Calculated properties

| compound | case | theory | remark | result |
|---|---|---|---|---|
| the reaction Mo(Cp)* + O* → Mo* + cyclo[CH(O)CHCHCHCH]* on Mo(110) | - | optB88-vdW//rev-vdW-DF2 | this method puts whole depositions too far uphill | ΔE$_{rxn}$ (species adsorbed separately) 1.58 eV |
| bare Ru(0001) | reaction CF3C2H4SH → C3H4F3S* + H* (by C-H scission), 1.01 nm² cell | r2SCAN+rVV10 | not checked against measurements | reaction energy from the separated reactants to the adsorbed products, with the surface annealed -2.29 eV |